We ran rev-vdW-DF2 on an adatom of Cl on free-standing monolayer SnO (remark: the electrons may not be bound; an unsure charge correction; such values missed their lab check) and found that its (2-/-) level relative to the valence band maximum is 3.90 eV, its (2-/-) level's depth below the conduction band minimum is -0.85 eV and its vacuum-referenced (-1/-2) charge transition level is -1.68 eV.
When a bromine atom occupying a phosphorus lattice site (Br_P) in InAlP2 [P-4m2] is calculated with DFT-HSE06, the (0/2+) level relative to the valence band maximum is 1.55 eV and the (0/2+) level's depth below the conduction band minimum is 0.72 eV.
When a lithium atom occupying an indium lattice site (Li_In) in InAl3P4 [P-43m] (ordered alloy) is calculated with DD-RSH-CAM, the (-/0) level relative to the valence band maximum is 0.56 eV, the (-/0) level's depth below the conduction band minimum is 1.99 eV, the (2-/-) level relative to the valence band maximum is 0.98 eV and the (2-/-) level's depth below the conduction band minimum is 1.56 eV.
We ran DFT-r2SCAN on interstitial potassium neighboring an aluminum atom occupying a silicon lattice site (K_i–Al_Si) in alpha-quartz SiO2 [P3221] (global-minimum configuration found for each charge state) (remark: one charge would lose its carrier to a band; not checked against measurements) and found that its (0/+) level relative to the valence band maximum is -0.03 eV.
We ran DFT-HSE06 on interstitial tungsten (W_i) in m-HfO2 (net spin moment: 0 μB for charge +4, 1 μB for charge +3) (remark: the spin is unsure; an unsure charge correction) and found that its (3+/4+) level relative to the valence band maximum is 2.37 eV and its (3+/4+) level's depth below the conduction band minimum is 3.35 eV.
When a manganese atom occupying a tin lattice site (Mn_Sn) in rutile SnO2 [P42/mnm] (net spin moment: 3 μB for charge 0, 4 μB for charge -1) is calculated with HISS (remark: this method missed its lab check), the (-/0) level relative to the valence band maximum is 2.53 eV and the (-/0) level's depth below the conduction band minimum is 1.52 eV.
We ran DFT-HSE06 on substitutional OH2 on the Se site in a freestanding 2H-WSe2 monolayer (remark: depends on the cell's size; the same atoms are lower as another defect; such values missed their lab check) and found that its (-/0) level relative to the valence band maximum is 2.16 eV, its (-/0) level's depth below the conduction band minimum is -0.08 eV and its vacuum-referenced (0/-1) charge transition level is -3.32 eV.
When P on O's site in HfZrO4 [Cmmm] (on the 4g site with 1 Hf + 2 Zr neighbours at a mean 2.10 Å) is calculated with DFT-HSE06 (remark: an unsure finite-size correction; the host's gap may be too narrow; not checked against measurements), the (5+/7+) level relative to the valence band maximum is 2.24 eV and the (5+/7+) level's depth below the conduction band minimum is 3.12 eV.